Relaxed structures from a DFT study of interstitial Zn at the As core of the perfect 60° dislocation in GaAs (F-43m)

They can include metastable forms and reference structures, such as a clean host or a free molecule. Learned potentials proposed many of the starting structures, and made any amorphous part.

The defect in the dipole's cell (As288Ga288Zn), relaxed in r2SCAN:
577
Lattice="18.9511 -19.7375 -0.8986 22.6495 19.7375 0.508 0 0 16.0337" pbc="T T T"
As 24.843 -0.441 -0.224
As 23.035 -3.719 0.027
Ga 18.356 -2.888 0.027
Ga 25.337 -2.878 0.022
Ga 23.192 -6.182 0.149
As 16.116 -3.761 0.127
As 11.195 -0.731 0.132
As 20.634 -16.87 0.197
Ga 23.013 -16.038 0.186
As 23.186 -13.57 0.226
Ga 25.548 -12.774 0.241
As 25.608 -10.283 0.227
Ga 20.934 -9.462 0.226
As 20.886 -7.002 0.176
As 27.962 -6.928 0.205
Ga 16.275 -6.202 0.246
As 30.342 -3.445 0.19
Ga 16.121 -16.038 0.263
As 16.276 -13.584 0.326
Ga 18.582 -12.75 0.264
As 18.63 -10.296 0.274
Ga 27.952 -9.445 0.26
Ga 30.303 -6.002 0.27
Ga 14.067 -9.463 0.403
As 14.007 -7.034 0.425
Ga 11.649 -3.118 0.433
As 11.785 -10.278 0.517
Ga 32.874 -2.744 0.491
Ga 9.466 -6.379 0.623
As 7.152 -7.057 0.718
As 9.441 -3.994 0.741
As 40.403 -0.443 0.655
As 33.497 -0.322 0.737
Ga 35.905 0.444 0.689
Ga 5.118 -2.872 0.85
As 36.458 2.867 0.834
As 5.468 -0.425 0.954
Ga 1.171 0.435 1.035
Ga 7.798 0.359 0.976
Ga 32.141 3.974 1.006
Ga 34.446 7.052 0.962
As 8.768 2.705 1.109
As 29.905 3.115 1.141
As 32.134 6.364 1.058
As 11.309 5.987 1.244
Ga 27.565 7.073 1.234
Ga 29.813 10.275 1.157
Ga 11.37 3.434 1.27
As 25.318 6.183 1.348
Ga 13.655 6.907 1.325
As 13.657 9.431 1.27
As 27.521 9.491 1.251
Ga 16.002 10.262 1.344
Ga 22.971 10.273 1.344
As 16.059 12.751 1.349
Ga 25.313 13.578 1.328
Ga 25.454 3.739 1.407
As 18.415 6.147 1.404
Ga 20.719 6.977 1.399
As 20.668 9.437 1.37
As 23.013 12.729 1.37
Ga 18.418 13.55 1.39
As 25.46 16.029 1.397
As 16.28 2.829 1.466
As 23.222 2.853 1.501
Ga 18.58 3.682 1.492
As 18.609 16.015 1.451
Ga 20.981 16.856 1.457
As 14.48 -0.532 1.589
Ga 16.723 0.383 1.696
Ga 23.644 0.416 1.736
As 21.395 -0.449 1.759
As 28.285 -0.363 1.771
As 19.54 -3.724 2.048
Ga 21.815 -2.89 2.001
As 26.617 -3.664 2.069
Ga 14.953 -2.934 2.111
Ga 28.958 -2.777 2.123
Ga 30.273 0.908 2.063
Ga 19.533 -16.032 2.213
Ga 22.04 -12.744 2.233
As 22.098 -10.279 2.23
Ga 24.427 -9.462 2.223
As 17.433 -7.022 2.243
As 24.398 -6.986 2.167
Ga 19.711 -6.179 2.172
Ga 26.723 -6.146 2.188
As 17.195 -16.889 2.253
As 19.711 -13.574 2.259
Ga 15.183 -12.727 2.345
As 29.115 -10.314 2.281
Ga 17.491 -9.466 2.282
As 31.477 -6.896 2.305
As 15.203 -10.292 2.382
Zn 10.761 -0.327 2.423
Ga 10.642 -9.501 2.544
Ga 12.861 -6.217 2.451
Ga 33.853 -6.129 2.45
As 12.741 -3.781 2.482
As 34.01 -3.643 2.502
As 10.612 -7.097 2.609
Ga 36.443 -2.868 2.563
Ga 6.036 -6.243 2.743
As 36.957 -0.436 2.681
Ga 39.336 0.417 2.67
As 6.08 -3.827 2.832
Ga 8.362 -3.128 2.765
Ga 32.571 0.732 2.785
As 8.504 -0.739 2.948
Ga 35.463 3.793 2.859
As 35.541 6.216 2.942
As 2.239 -0.423 3.037
As 33.173 3.088 2.978
Ga 4.619 0.426 3.073
As 5.187 2.853 3.088
Ga 7.631 3.608 3.111
As 7.753 6.103 3.147
Ga 31.001 7.125 3.086
As 30.97 9.528 3.143
Ga 28.765 3.911 3.162
As 28.723 6.318 3.223
Ga 10.124 6.904 3.21
As 12.714 2.693 3.314
As 24.106 9.444 3.342
Ga 12.489 10.31 3.253
Ga 26.384 10.289 3.272
As 26.395 12.717 3.318
As 26.606 2.913 3.419
Ga 15.022 3.645 3.423
As 14.895 6.126 3.353
As 21.888 6.153 3.409
Ga 17.221 6.968 3.395
Ga 24.164 6.998 3.357
As 17.184 9.443 3.358
Ga 19.512 10.261 3.375
As 19.567 12.726 3.392
Ga 21.895 13.559 3.387
Ga 24.415 16.882 3.431
As 19.786 2.851 3.523
Ga 22.055 3.698 3.491
As 22.082 16.016 3.452
Ga 13.445 0.235 3.63
Ga 20.201 0.405 3.722
Ga 27.057 0.496 3.722
As 17.948 -0.448 3.756
As 24.841 -0.438 3.785
As 23.032 -3.715 4.035
Ga 18.363 -2.886 4.033
Ga 25.335 -2.876 4.03
As 16.126 -3.759 4.131
As 20.637 -16.87 4.209
Ga 23.018 -16.035 4.202
As 23.188 -13.568 4.236
Ga 25.552 -12.775 4.249
As 25.609 -10.284 4.236
Ga 20.934 -9.46 4.232
As 20.885 -7 4.181
As 27.962 -6.929 4.216
Ga 16.284 -6.198 4.247
Ga 23.191 -6.179 4.156
As 30.341 -3.443 4.197
Ga 16.121 -16.037 4.27
As 16.276 -13.582 4.333
Ga 18.582 -12.747 4.27
As 18.629 -10.293 4.279
Ga 27.953 -9.448 4.275
Ga 30.302 -6.001 4.279
Ga 14.073 -9.47 4.398
As 14.02 -7.045 4.413
As 11.788 -10.277 4.521
Ga 32.873 -2.744 4.499
Ga 9.488 -6.287 4.632
Ga 11.686 -2.887 4.555
As 7.178 -7.017 4.724
As 9.49 -3.883 4.733
As 11.416 -0.457 4.721
As 40.406 -0.442 4.665
As 33.496 -0.321 4.744
Ga 35.905 0.444 4.697
As 36.458 2.868 4.842
Ga 5.157 -2.855 4.874
Ga 1.173 0.434 5.048
Ga 32.141 3.975 5.013
Ga 34.446 7.053 4.967
As 5.713 -0.443 5.07
Ga 8.188 0.338 5.086
As 8.833 2.758 5.111
As 29.905 3.117 5.148
As 32.135 6.364 5.065
Ga 11.357 3.531 5.216
As 11.308 6.048 5.226
Ga 27.571 7.087 5.245
Ga 29.828 10.307 5.169
Ga 13.66 6.921 5.33
As 13.661 9.441 5.28
As 27.535 9.509 5.26
Ga 25.325 13.585 5.343
Ga 25.457 3.745 5.418
As 18.419 6.157 5.414
As 25.324 6.191 5.357
Ga 20.722 6.984 5.409
As 20.672 9.443 5.38
Ga 16.004 10.266 5.354
Ga 22.975 10.279 5.355
As 23.022 12.735 5.383
As 16.062 12.754 5.359
Ga 18.42 13.551 5.401
As 25.491 16.037 5.42
As 16.299 2.823 5.472
As 23.225 2.857 5.513
Ga 18.585 3.695 5.503
As 18.612 16.016 5.461
Ga 20.984 16.858 5.468
As 14.715 -0.543 5.675
Ga 23.642 0.418 5.748
As 21.391 -0.445 5.78
As 28.284 -0.362 5.778
Ga 16.881 0.404 5.797
Ga 21.816 -2.886 6.012
As 19.544 -3.726 6.056
As 26.614 -3.663 6.078
Ga 28.956 -2.776 6.13
Ga 30.271 0.909 6.067
Ga 19.532 -16.028 6.221
Ga 22.039 -12.741 6.241
As 22.096 -10.276 6.238
Ga 24.426 -9.461 6.231
As 24.396 -6.985 6.175
Ga 19.711 -6.179 6.179
Ga 26.722 -6.144 6.197
Ga 15.01 -2.947 6.157
As 17.195 -16.887 6.261
As 19.709 -13.57 6.266
As 29.118 -10.325 6.299
Ga 17.49 -9.463 6.288
As 17.433 -7.02 6.251
As 31.476 -6.896 6.314
Ga 15.182 -12.724 6.35
As 15.202 -10.29 6.386
Ga 12.889 -6.261 6.445
Ga 10.641 -9.495 6.542
Ga 33.852 -6.129 6.459
As 12.805 -3.849 6.46
As 34.009 -3.643 6.51
As 10.618 -7.091 6.601
Ga 36.442 -2.866 6.571
As 36.956 -0.435 6.689
Ga 39.336 0.418 6.678
Ga 6.075 -6.204 6.756
Ga 8.457 -3.086 6.805
Ga 12.748 0.277 6.829
Ga 32.567 0.733 6.79
As 6.156 -3.775 6.854
Ga 35.462 3.795 6.865
As 35.54 6.217 6.948
As 2.247 -0.423 7.043
As 33.173 3.088 6.985
As 9.063 -0.732 7.125
Ga 4.628 0.421 7.056
As 5.199 2.85 7.097
Ga 7.649 3.611 7.117
Ga 31.002 7.126 7.092
As 12.622 2.738 7.216
Ga 28.766 3.911 7.171
As 7.758 6.103 7.157
As 28.724 6.318 7.231
Ga 10.136 6.884 7.234
As 30.971 9.529 7.15
Ga 12.488 10.309 7.264
Ga 26.398 10.308 7.28
As 26.427 12.742 7.329
As 26.607 2.913 7.428
Ga 14.995 3.587 7.416
As 14.874 6.087 7.356
As 21.892 6.159 7.418
Ga 17.201 6.946 7.404
Ga 24.169 7.008 7.365
As 17.176 9.427 7.367
As 24.118 9.456 7.35
Ga 19.504 10.252 7.385
As 19.565 12.719 7.402
Ga 21.893 13.557 7.397
Ga 24.417 16.882 7.439
As 19.788 2.85 7.534
Ga 22.056 3.704 7.502
As 22.084 16.015 7.462
Ga 27.058 0.496 7.731
As 18.006 -0.453 7.838
As 24.842 -0.437 7.797
Ga 20.238 0.411 7.775
As 23.033 -3.716 8.044
Ga 25.336 -2.875 8.04
Ga 18.375 -2.898 8.051
As 20.638 -16.866 8.215
Ga 23.021 -16.033 8.203
As 23.187 -13.566 8.243
As 25.609 -10.284 8.244
Ga 20.931 -9.457 8.24
As 20.884 -6.998 8.191
As 27.961 -6.93 8.225
Ga 23.19 -6.179 8.165
As 16.144 -3.775 8.179
As 30.338 -3.445 8.205
Ga 16.117 -16.034 8.276
As 16.274 -13.58 8.339
Ga 25.552 -12.775 8.257
Ga 18.579 -12.742 8.277
As 18.627 -10.289 8.287
Ga 27.954 -9.449 8.284
Ga 16.292 -6.205 8.265
Ga 30.301 -6.003 8.287
Ga 14.075 -9.479 8.41
As 14.029 -7.06 8.428
As 11.204 -0.615 8.42
As 11.786 -10.276 8.523
Ga 11.695 -3.003 8.471
Ga 32.869 -2.744 8.506
Ga 9.485 -6.352 8.643
As 7.171 -7.04 8.735
As 40.406 -0.44 8.672
As 33.488 -0.321 8.75
Ga 35.894 0.447 8.699
As 9.502 -3.968 8.758
As 36.456 2.868 8.848
Ga 5.165 -2.861 8.883
Ga 1.178 0.437 9.049
Ga 32.141 3.974 9.021
Ga 34.445 7.054 8.972
As 5.698 -0.443 9.065
Ga 8.123 0.334 9.086
As 8.809 2.739 9.137
As 32.134 6.363 9.072
As 29.906 3.113 9.156
Ga 11.349 3.408 9.248
As 11.316 5.973 9.248
Ga 29.821 10.29 9.177
Ga 13.651 6.9 9.334
Ga 27.568 7.081 9.253
As 13.657 9.426 9.286
As 27.529 9.5 9.268
Ga 25.329 13.585 9.349
Ga 25.457 3.744 9.426
As 18.403 6.13 9.42
As 25.322 6.188 9.365
Ga 20.708 6.969 9.415
As 20.668 9.432 9.388
Ga 15.999 10.258 9.361
Ga 22.972 10.274 9.362
As 16.059 12.748 9.367
As 23.024 12.731 9.39
Ga 18.417 13.549 9.408
As 25.496 16.037 9.426
As 14.441 -0.637 9.51
As 16.247 2.785 9.476
As 23.226 2.855 9.522
Ga 18.546 3.658 9.503
As 18.609 16.014 9.468
Ga 20.982 16.859 9.474
Ga 16.637 0.318 9.734
As 21.419 -0.45 9.809
As 28.286 -0.363 9.788
Ga 23.661 0.42 9.771
Ga 21.823 -2.893 10.028
As 19.551 -3.729 10.077
As 26.616 -3.665 10.087
Ga 28.957 -2.777 10.14
Ga 30.273 0.908 10.08
Ga 19.526 -16.022 10.223
Ga 22.036 -12.735 10.246
As 22.094 -10.272 10.245
Ga 24.425 -9.46 10.238
As 24.396 -6.984 10.184
Ga 19.715 -6.181 10.195
Ga 26.722 -6.146 10.206
Ga 14.979 -2.914 10.177
As 17.189 -16.884 10.266
As 19.706 -13.565 10.273
As 29.12 -10.337 10.303
Ga 17.491 -9.468 10.302
As 17.437 -7.026 10.269
As 31.475 -6.902 10.321
Ga 15.183 -12.731 10.361
As 15.205 -10.299 10.397
Ga 12.876 -6.268 10.447
Ga 33.849 -6.132 10.465
As 12.786 -3.861 10.453
As 34.004 -3.645 10.516
Ga 10.641 -9.519 10.555
As 10.617 -7.122 10.619
Ga 36.435 -2.868 10.575
As 36.942 -0.434 10.691
Ga 39.314 0.423 10.671
Ga 6.074 -6.208 10.762
Ga 8.465 -3.096 10.8
Ga 32.57 0.733 10.802
As 6.16 -3.777 10.861
Ga 35.463 3.794 10.873
As 2.249 -0.42 11.044
As 33.174 3.087 10.993
As 35.54 6.217 10.955
As 9.062 -0.732 11.109
Ga 4.633 0.43 11.062
As 5.193 2.857 11.106
Ga 7.641 3.615 11.136
Ga 31 7.117 11.101
Ga 28.767 3.906 11.179
As 7.757 6.104 11.167
As 28.722 6.313 11.24
Ga 10.142 6.868 11.233
As 30.967 9.518 11.158
As 12.674 2.655 11.289
Ga 12.487 10.302 11.269
Ga 26.394 10.304 11.288
As 26.425 12.739 11.336
Ga 13.194 0.166 11.404
As 26.608 2.91 11.436
Ga 14.984 3.612 11.423
As 14.879 6.101 11.364
As 21.885 6.151 11.424
Ga 17.206 6.949 11.408
Ga 24.163 7.002 11.372
As 17.178 9.429 11.373
As 24.113 9.451 11.358
Ga 19.506 10.253 11.391
As 19.566 12.72 11.408
Ga 21.894 13.557 11.402
Ga 24.418 16.884 11.442
As 19.771 2.843 11.534
Ga 22.044 3.695 11.505
As 22.084 16.015 11.465
Ga 27.066 0.495 11.745
As 17.925 -0.465 11.768
As 24.853 -0.44 11.813
Ga 20.178 0.399 11.751
As 23.039 -3.719 12.058
Ga 18.359 -2.893 12.059
Ga 25.34 -2.878 12.051
As 20.627 -16.865 12.216
Ga 23.007 -16.019 12.205
As 23.183 -13.557 12.247
As 20.886 -7.002 12.204
As 27.963 -6.934 12.232
Ga 23.192 -6.182 12.177
As 16.129 -3.78 12.172
As 30.341 -3.447 12.214
Ga 16.118 -16.035 12.288
Ga 25.549 -12.77 12.263
Ga 18.579 -12.747 12.289
As 18.627 -10.293 12.301
As 25.608 -10.281 12.251
Ga 20.932 -9.461 12.252
Ga 27.956 -9.456 12.29
Ga 16.283 -6.213 12.277
Ga 30.302 -6.005 12.295
As 16.273 -13.581 12.354
Ga 14.075 -9.488 12.418
As 14.022 -7.07 12.428
As 11.16 -0.642 12.414
As 11.787 -10.288 12.537
Ga 11.651 -3.023 12.455
Ga 32.872 -2.744 12.516
Ga 9.475 -6.372 12.648
As 7.161 -7.052 12.744
As 40.374 -0.441 12.662
Ga 35.901 0.446 12.713
As 9.473 -3.989 12.765
As 33.494 -0.321 12.762
Ga 5.154 -2.863 12.884
As 36.456 2.869 12.858
Ga 1.125 0.444 13.023
Ga 32.142 3.97 13.03
Ga 34.446 7.044 12.984
As 5.682 -0.445 13.071
Ga 8.12 0.33 13.072
As 8.813 2.737 13.145
As 32.134 6.358 13.081
As 29.907 3.11 13.165
Ga 11.357 3.424 13.244
Ga 29.815 10.278 13.184
As 11.318 5.979 13.261
Ga 13.653 6.905 13.342
Ga 27.564 7.074 13.26
As 13.657 9.428 13.295
As 27.523 9.493 13.276
Ga 25.452 3.738 13.432
As 18.408 6.139 13.428
As 25.317 6.183 13.372
Ga 20.713 6.972 13.423
As 20.668 9.434 13.395
Ga 16 10.258 13.367
Ga 22.972 10.274 13.369
As 16.057 12.748 13.373
As 23.021 12.73 13.397
Ga 18.415 13.547 13.413
Ga 25.325 13.581 13.355
As 25.488 16.032 13.429
As 16.259 2.815 13.48
As 23.219 2.852 13.525
Ga 18.561 3.672 13.513
As 18.602 16.013 13.472
Ga 20.971 16.856 13.473
As 14.461 -0.561 13.603
Ga 16.697 0.365 13.715
As 21.387 -0.452 13.792
As 28.291 -0.365 13.799
Ga 23.639 0.415 13.766
Ga 21.815 -2.892 14.031
As 19.541 -3.728 14.08
As 26.619 -3.666 14.096
Ga 14.953 -2.938 14.146
Ga 28.96 -2.779 14.149
Ga 30.276 0.907 14.092
Ga 19.529 -16.03 14.235
Ga 24.426 -9.462 14.248
As 24.399 -6.987 14.193
Ga 19.71 -6.182 14.202
Ga 26.724 -6.146 14.212
As 17.193 -16.888 14.277
As 19.709 -13.573 14.283
Ga 22.038 -12.742 14.259
As 22.097 -10.277 14.256
As 29.119 -10.336 14.313
Ga 17.489 -9.469 14.313
As 17.432 -7.026 14.278
As 31.476 -6.9 14.33
Ga 15.181 -12.724 14.375
As 15.199 -10.288 14.415
Ga 12.879 -6.287 14.449
As 12.765 -3.876 14.433
Ga 33.851 -6.131 14.474
As 34.008 -3.644 14.526
Ga 10.639 -9.523 14.564
As 10.613 -7.125 14.627
Ga 36.441 -2.867 14.587
As 36.955 -0.435 14.705
Ga 39.334 0.418 14.692
Ga 6.067 -6.216 14.769
Ga 8.442 -3.111 14.8
Ga 32.573 0.733 14.813
As 6.139 -3.784 14.866
Ga 35.464 3.793 14.885
As 2.162 -0.421 15.016
Ga 4.495 0.455 14.988
As 33.175 3.089 15.004
As 35.54 6.216 14.969
As 8.941 -0.721 15.144
As 5.175 2.858 15.099
Ga 7.634 3.619 15.137
Ga 30.999 7.114 15.109
Ga 28.765 3.904 15.186
As 7.751 6.107 15.172
As 28.72 6.31 15.247
Ga 10.136 6.868 15.243
As 30.965 9.514 15.166
As 12.682 2.733 15.324
Ga 12.487 10.304 15.278
Ga 26.392 10.301 15.296
As 26.418 12.736 15.344
As 26.605 2.908 15.442
Ga 15.024 3.637 15.448
As 14.886 6.117 15.375
As 21.888 6.153 15.432
Ga 17.215 6.959 15.419
Ga 24.165 7.001 15.38
As 17.179 9.435 15.382
As 24.112 9.45 15.366
Ga 19.507 10.255 15.399
As 19.561 12.72 15.415
Ga 21.887 13.554 15.408
Ga 24.394 16.876 15.438
Ga 13.274 0.328 15.501
As 19.779 2.848 15.544
Ga 22.051 3.697 15.514
As 22.066 16.012 15.468
Ga 27.058 0.493 15.747
As 17.928 -0.455 15.77
Ga 20.185 0.403 15.752
